Task: estimate the HSE06+D3(BJ)//r2SCAN+rVV10 result for a 4-atom Mn cluster on hydroxylated monoclinic HfO2(-111), with 2.3 terminal OH and 2.3 bridging OH per nm² (unreacted with the surface) (remark: the same calculation in r2SCAN+rVV10 missed its lab check; rests on an intact structure that is metastable against reacting with the surface).
Answer: energy difference between heaped or upright and flat-lying structures (former minus latter) 0.13 eV

Task: estimate the rev-vdW-DF2 result for a 2-atom Re cluster on a free monolayer of MoS2, with one top S in 16 missing (unreacted with the surface) (remark: the same calculation in r2SCAN+rVV10 missed its lab check; only one of the forms has an atom in the vacancy; rests on an intact structure that is metastable against reacting with the surface; the flat form isn't level).
Answer: energy difference between heaped or upright and flat-lying structures (former minus latter) 2.84 eV

Q: What does r2SCAN+rVV10 give for a 5-atom Co cluster on TiN(111), with a full layer of O in the places of the next N, and H on one O in three (unreacted with the surface) (remark: this method missed its lab check; a larger cell may hold a lower, longer shape; rests on an intact structure that is metastable against reacting with the surface; an idealized termination; the flat form isn't level)?
A: The energy difference between heaped or upright and flat-lying structures (former minus latter) is -0.07 eV.

Task: estimate the r2SCAN+rVV10 result for Zn_6/hydroxylated α-Al2O3(0001) with 15.3 μ-OH per nm² (unreacted with the surface) (remark: this method missed its lab check; the flat form isn't level).
Answer: energy difference between heaped or upright and flat-lying structures (former minus latter) -0.18 eV

Q: What does PBEsol give for a supported W_6 cluster on bare α-MoO3(010) (unreacted with the surface) (remark: the same calculation in r2SCAN+rVV10 missed its lab check; may include a change of the surface itself; an atom lies within the surface; rests on an intact structure that is metastable against reacting with the surface; the flat form may be barely stable, or a saddle; the flat form isn't level)?
A: The energy difference between heaped or upright and flat-lying structures (former minus latter) is -1.66 eV.

Task: estimate the RPBE result for Sb_5 cluster adsorbed on Pt(111) (unreacted with the surface) (remark: the same calculation in r2SCAN+rVV10 missed its lab check; a larger cell may hold a lower, longer shape).
Answer: energy difference between heaped or upright and flat-lying structures (former minus latter) 2.14 eV

Q: What does PBEsol give for an adsorbed zinc cluster of 5 atoms on clean RuAl(110) (unreacted with the surface) (remark: the same calculation in r2SCAN+rVV10 missed its lab check)?
A: The energy difference between heaped or upright and flat-lying structures (former minus latter) is 1.33 eV.

Task: estimate the PBEsol result for Re_4 cluster on uncovered β-Si3N4(0001) (unreacted with the surface) (remark: the same calculation in r2SCAN+rVV10 missed its lab check; the program warned about an electronic state; the surface is metastable, as it has a lower form; the flat form isn't level).
Answer: energy difference between heaped or upright and flat-lying structures (former minus latter) -1.24 eV

Q: What does PBEsol give for Pd_4 supported on the 0.5 ML (2×1) phase of O chemisorbed in the threefold hollows of W(110) (unreacted with the surface) (remark: the same calculation in r2SCAN+rVV10 missed its lab check; a larger cell may hold a lower, longer shape; rests on an intact structure that is metastable against reacting with the surface)?
A: The energy difference between heaped or upright and flat-lying structures (former minus latter) is 1.56 eV.

Q: What does PBEsol give for Cu_2/θ-TaN(0001):NH (1 ML, on the next N sites) (unreacted with the surface) (remark: the same calculation in r2SCAN+rVV10 missed its lab check; an idealized termination)?
A: The energy difference between heaped or upright and flat-lying structures (former minus latter) is 0.22 eV.

Q: What does PBEsol give for an adsorbed antimony cluster of 4 atoms on clean TiC(100) (unreacted with the surface) (remark: the same calculation in r2SCAN+rVV10 missed its lab check)?
A: The energy difference between heaped or upright and flat-lying structures (former minus latter) is 1.39 eV.

Q: What does RPBE give for Zn_6 cluster on uncovered β-Mo2N(001) (unreacted with the surface) (remark: the same calculation in r2SCAN+rVV10 missed its lab check)?
A: The energy difference between heaped or upright and flat-lying structures (former minus latter) is 0.84 eV.

Task: estimate the HSE06+D3(BJ)//r2SCAN+rVV10 result for a 2-atom Mg cluster on α-cristobalite SiO2(101) with 4.9 single silanols per nm² (unreacted with the surface) (remark: the same calculation in r2SCAN+rVV10 missed its lab check; may include a change of the surface itself).
Answer: energy difference between heaped or upright and flat-lying structures (former minus latter) 0.24 eV

Task: estimate the rev-vdW-DF2 result for Zn_6 on one layer of hexagonal BN (h-BN) (unreacted with the surface) (remark: the same calculation in r2SCAN+rVV10 missed its lab check; a larger cell may hold a lower, longer shape).
Answer: energy difference between heaped or upright and flat-lying structures (former minus latter) -0.16 eV

Task: estimate the RPBE result for Zn_4 cluster adsorbed on Cu(100) (unreacted with the surface) (remark: the same calculation in r2SCAN+rVV10 missed its lab check; a larger cell may hold a lower, longer shape).
Answer: energy difference between heaped or upright and flat-lying structures (former minus latter) 0.68 eV